Computed values

gaseous Pt(PMe3), name: (trimethylphosphine)platinum by ωB97M-V//ωB97X-D3(BJ) => ΔE$_{relax}$ (cation, neutral geometry → cation geometry) -0.18 eV
monoclinic Hf$_{0.25}$Zr$_{0.75}$O$_2$ (P21/c) alloyed with Ge at 6.25% of the metal sites, 0 GPa, Zr$_{23}$Hf$_7$Ge$_2$O$_{64}$ quasirandom supercell, single configuration by r2SCAN+rVV10 (remark: not checked against measurements) => average high-frequency dielectric constant ε$_∞$ 4.77
[TiF$_2$(H$_2$O)$_4$]2+ in water, oct., spin mult. 1 by B3LYP-D4/C-PCM with no outer waters => Ti–F bond length 1.763 angstrom, shortest Ti–O$_w$ bond distance 2.019 angstrom, Ti–H2O bond length (max) 2.087 angstrom
InGaZnO$_4$ (P2/m, monoclinic), (Mg$_\text{Zn}$ + V$_\text{O}$) complex, cation-ordered structure, O site coordinated by 3 In + 1 Zn (mean distance 2.12 Å), total magnetic moment 0 μB for q = +2 and 1 μB for q = +1 by HSE06 hybrid DFT (remark: one charge is never the lowest (negative U); the pair isn't bound at some charges; from an extrapolated curve; such barriers missed their lab check, and real ones can be far lower) => electron capture barrier E$_b$ (classical, CCD, initial charge state q = +2) 0.07 eV, electron capture barrier from Marcus theory (initial charge state +2) 0.08 eV, hole capture barrier from Marcus theory (initial charge state +1) 0.72 eV
hydroxylated (001) face of anatase-phase TiO$_2$ bearing 4.7 terminal OH groups per square nanometer, C atom (in C2F3O2; bonded to 3 F and C) of the adsorbed product of the step OH* + CF3COOH → O2CCF3* + H2O, adsorbed at an areal density of 0.78/nm² by PBEsol ΔSCF on r2SCAN+rVV10 geometries (remark: its lab check passed, but had no case like this; the real surface's full reconstruction is left out; the product may have lower forms) => C 1s BE (vs. E$_{vac}$ of the adsorbate-free surface, one-point calibration to experiment) 297.36 eV
α-Al$_2$O$_3$, point defect P$_\text{Al}$, charge -1, spin 1/2, about C3 symmetry, nucleus: O with 3 Al at 1.84 to 1.94 Å and 1 P at 1.88 Å, 1.88 Å from the atom with the most spin, mean of 3 alike by DD-PBE0 on HSE06 geometries => ¹⁷O isotropic hyperfine coupling constant 3.42 MHz, ¹⁷O dipolar hyperfine coupling T (A∥ = a$_{iso}$ + 2T) -6.82 MHz, ¹⁷O quadrupole coupling constant 1.93 MHz, ∫(ρ↑ − ρ↓) dV over the atom's Voronoi cell 0.038 electrons
ionizing collision of an electron with a free OsOF molecule producing OsO + F⁺ + 2e by B2GP-PLYP-D3(BJ)//ωB97X-D3(BJ) (remark: not checked against measurements; a ground state's spin is unsure; lacks the spin-orbit correction) => thermodynamic threshold (T = 0 K) 23.02 eV
vacuum-separated HfO$_2$ (001) slab containing 6 cation planes and constructed from the non-centrosymmetric orthorhombic structure (space group Pca2_1), P ∥ c, NH$_2$⁻(ads) on the P+ face and H⁺(ads) on the P− face, 1 of each per 26 Å² cell by r2SCAN+rVV10 (remark: the same calculation in HSE06 missed its lab check; sensitive to the arrangement of H; the k-mesh can miss a band edge) => bulk-based ionization potential (IP) of the positive polar face 5.58 eV, IE from the bulk valence band edge (P⁻ face) 6.87 eV
OH/H-terminated Si(100)-(2×1) (one of each per dimer, all OH on the same side of the dimer row), band of the antisymmetric deformation of CH3 bonded to Si (6 modes per cell) at the reacting site after the step O-H* + SiMe3(NMe2) → O-SiMe3* + HNMe2, 1.2 nm² surface cell by rev-vdW-DF2 (remark: the product may have lower forms) => harmonic band position averaged over modes with intensities as weights 1408 cm^-1
gas-phase DEA reaction Mo(O)HCl + e⁻ → MoOCl⁻ + H by PBE0-D3(BJ)//ωB97X-D3(BJ) (remark: not checked against measurements; a ground state's spin is unsure) => thermodynamic threshold (T = 0 K) 1.52 eV
clean ruthenium (0001) surface, (1-ethyl-1,4-cyclohexadiene)(ethylbenzene)ruthenium adsorbed on a full inhibitor layer of butylphosphonic acid (bound by BuPO3H2 → PC4H10O3* + ½ H2; 5.7 per nm²), less one molecule per cell,, surface cell area 1.57 nm² by r2SCAN+rVV10 (remark: not checked against measurements; the reference layer relaxed to a lower form) => energy change on adsorption of the intact molecule (negative if bound) -0.78 eV
gas-phase DEA channel SiH$_3$(OH) + e⁻ → SiH$_3$⁻ + OH by r2SCAN-D4//ωB97X-D3(BJ) (remark: not checked against measurements) => thermodynamic threshold (T = 0 K) 3.71 eV
alpha-cristobalite SiO$_2$ (101) surface carrying 4.9 × 10¹⁴ single silanols/cm², band of the O-H stretch of weakly hydrogen-bonded OH bonded to Si (one mode per cell) at the reacting site before the step O-H* + Si(nPr)Cl3 → O-SiCl3* + C3H8, 1.6 nm² surface cell by DFT (PBEsol) (remark: not checked against measurements; rough, from few k-points) => in-plane IR intensity per cell (x + y) 540 km/mol
the reaction Pt(CH3)2(Cp)* → Pt(CH3)(Cp)* + CH3* on Si-terminated PtSi(011) (axes b < a < c) by rev-vdW-DF2 (remark: this method puts whole depositions too far uphill; the surface itself rearranges) => ΔE$_{rxn}$ (species adsorbed separately) -1.14 eV
pseudomorphic tungsten on aluminum (110), 2 atomic layers thick by r2SCAN+rVV10 => work function, φ 4.37 eV, shortest distance between the first layer and substrate Al atoms 2.78 angstrom, magnitude of the topmost atomic layer's Hirshfeld magnetic moment per atom (spin only) 0.64 Bohr magnetons, surface-layer d-band centre with respect to the Fermi level 0.07 eV
the reactant complex of the gas-phase ligand exchange Al(CH3)3 + AlI3 → Al(CH3)2I + Al(CH3)I2, singlet by ωB97X-D3(BJ) => r_Al–C (bond formed during the reaction) 2.25 angstrom, Mayer bond order (MBO) of the Al–C bond created during the reaction 0.56
a-In–Ga–Zn–O with cation ratio In:Ga:Zn = 3:1:2, O atom (bonded to 3 In and 1 Zn at 1.99 to 2.31 Å), no defects, quench #7 by r2SCAN meta-GGA (remark: such values missed their lab check; a learned potential made the glass) => C_Q(¹⁷O) 2.68 MHz, EFG asymmetry parameter η 0.84
adsorbate-free β-Si$_3$N$_4$(0001) surface, band of the rock of CH3 bonded to C (mixed with the rock of CH3 bonded to N; rock of CH2 bonded to C and N; the highest in wavenumber of 4 such; 2 modes per cell) at the reacting site after the step Hf(NEtMe)4 → Hf(NEtMe)3* + NEtMe*, 1.5 nm² surface cell by DFT (PBEsol) (remark: such values missed their lab check in r2SCAN+rVV10; the product may have lower forms) => harmonic band position averaged over modes with intensities as weights 1178 cm^-1
gas-phase dissociation ZnMe2(py) → ZnMe(py) + CH3, py: pyridine by PBE0-D3(BJ)//ωB97X-D3(BJ) (remark: not checked against measurements) => D_0 2.83 eV
two-atom system of uncharged P and Rb in free space, head-on impact, CM-frame energies, lowest electronic state obtained by scalar-relativistic ωB97M-V (remark: not checked against measurements) => r$_{min}$(E = 1000 eV) 0.521 angstrom, r$_{min}$(E = 3000 eV) 0.3428 angstrom
Si0.5Ge0.5(100)-(2×1), with one H on each dimer atom, C atom (in C12H15Ru; bonded to H, 2 C and Ru; one of 7 alike) of reacted (benzene)(1,3-cyclohexadiene)ruthenium (turned into C12H15Ru (with H from the slab, on Si)), coverage 0.82 per nm² by HSE06 ΔSCF on r2SCAN+rVV10 geometries (remark: not checked against measurements; one random arrangement of the alloy; other products may be lower) => core-level C 1s binding-energy shift (relative to C bonded to H, 2 C and Ru in gaseous Ru(C6H6)(chd), 1.42, 1.43 and 2.13 Å from its heavy neighbours) -0.32 eV
an O vacancy near the interface of amorphous Al2O3 on amorphous SiO2, 2.6 Å into the amorphous Al2O3 from interface 1, at a site bonded to 3 Al by HSE06 hybrid DFT (remark: one site in one model; a nearby site is lower; a lower state of another sort isn't counted; not converged with the cell's size; a lower structure may be missing; this method missed its lab check) => defect effective U parameter centered on charge state +1 1.05 eV
gaseous Cu(O2CH), name: (formato)copper by ωB97M-V//ωB97X-D3(BJ) => spin multiplicity of the ground state 1
MoSi$_2$ (I4/mmm, tetragonal), Zn diffusing by the vacancy mechanism, at a Si lattice site with a paired Si vacancy, rich limits bounded by the pure elements or by spontaneously forming vacancies, no competing compounds included by RPBE on r2SCAN geometries (remark: the same calculation in r2SCAN missed its lab check; may not be converged with the cell's size; diffusion in real samples may be far faster) => Q with thermal equilibrium vacancies (Mo-rich limit) 2.30 eV, Q with thermal equilibrium vacancies (Si-rich limit) 2.99 eV